DFT (r2SCAN) predicts that MoMnCo4 [No. 216] has a mean Bader basin volume (Mo) of 15.1 Å³, a mean Bader basin volume (Mn) of 11.3 Å³ and a mean Bader basin volume (Co) of 11.5 Å³. DFT (r2SCAN) gives HfZr3Fe4 [P4/mmm] a nearest neighbours (Hf–Fe) of 2.73 Å and a nearest neighbours (Zr–Fe) of 2.75 Å. r²SCAN shifted to the HSE06 gap + SOC gives K2PbP2O7 [P-1] an onset of direct absorption at 1 per μm of 5.28 eV, a calculated onset above band gap of 0.00 eV, an onset of direct absorption at 10 per μm of 5.39 eV, a direct absorption at 589 nm of 0.00 per μm and an efficiency of an ideal solar cell 0.5 μm thick by direct absorption of 0.0 %. r²SCAN+rVV10 predicts that C8H8N2O3 [No. 2] has a mean Bader basin volume (C) of 9.2 Å³, a mean Bader basin volume (H) of 4.2 Å³, a mean Bader basin volume (O) of 18.1 Å³ and a mean Bader basin volume (N) of 13.3 Å³. DFT (r2SCAN) predicts that Sc2Mg8Ag [No. 123] has a states at the Fermi level of 0.53 per eV per atom. r²SCAN+rVV10 gives Cs3Sb2I6Cl3 [No. 164] a mean Bader charge (Cs) of 0.86 e, a mean Bader charge (Sb) of 1.24 e, a mean Bader charge (I) of -0.49 e and a mean Bader charge (Cl) of -0.72 e. r²SCAN+rVV10 predicts that C9H13Ga [No. 2] has an energy above hull of 127 meV/atom, a cohesive energy of 4.52 eV/atom and a density of 1.51 g/cm³. r²SCAN+rVV10 predicts that SrAgSb [No. 11] has a nearest neighbours (Ag–Sb) of 2.86 Å and a nearest neighbours (Sr–Sb) of 3.29 Å.